polar orthorhombic hafnia (Pca21, No. 29), scandium–yttrium complex (Sc_Hf–Y_Hf) by DFT (r2SCAN) (remark: the host may rearrange around Sc_Hf–Y_Hf(+1); a lower state of Sc_Hf–Y_Hf(+1) may be missing; the host may rearrange around Sc_Hf–Y_Hf(0)) -> transition level above valence band (+1/0) -0.08 eV
Zn0.75Mg0.25TiO3 (R-3), random alloy by hybrid DFT (HSE06) -> calculated band gap 4.82 eV
monoclinic gallium(III) oxide, aluminum–nitrogen complex (Al_Ga–N_O) by hybrid DFT (HSE06) (remark: Al_Ga–N_O(+3) has rearranged away from the named sites) -> transition level above valence band (+3/+1) 1.05 eV, transition level below conduction band (+3/+1) 3.13 eV
NaCa2Si3O8(OH) (P-1), O vacancy, site 2i at 0.04 0.99 0.19 by DD-RSH-CAM (remark: further charges may be stable) -> transition level above valence band (+2/0) 4.51 eV, transition level below conduction band (+2/0) 4.76 eV
kyanite-type Al2GeO5 (P-1), Sb on Ge's site, site 2i at 0.21 0.7 0.07 by r2SCAN with HSE06 band edges -> unpaired electrons (charge +1) 0.00, unpaired electrons (charge 0) 1, unpaired electrons (charge -1) 0.00
V8O15 (P-1, No. 2), (011) facet, O-terminated, with O and 2 O beneath by DFT (r2SCAN) -> work function 4.87 eV
PaAgCl6 (C2/m, No. 12) by r2SCAN+rVV10 -> volume 27.4 Å³ per atom
MgxCa1−xCN2 (x = 0.233) (R-3m, No. 166), random alloy by DFT (r2SCAN) -> volume 13.5 Å³ per atom
Rh3Ca4H12 (Im-3m, No. 229), (100) facet, terminated by half a layer of Ca4H2, with H beneath by DFT (r2SCAN) -> outer atoms move out from slab middle (Ca) -0.31 Å, outer atoms move out from slab middle (H) -0.09 Å
Be2SnGeP4 (I-4), Sb on Sn's site by r2SCAN with HSE06 band edges (remark: further charges may be stable) -> unpaired electrons (charge +1) 0.00, unpaired electrons (charge 0) 1
Rb3BAs2 (C2/c), (11-1) surface, ending in Rb over As by r2SCAN+rVV10 -> calculated gap at face 1.81 eV
Zn4KP3 (R-3m, No. 166), barium at the potassium position (Ba_K), in the growth that favours it most by r2SCAN with HSE06 band edges (remark: further charges may be stable) -> formation energy with Fermi level in mid gap 0.71 eV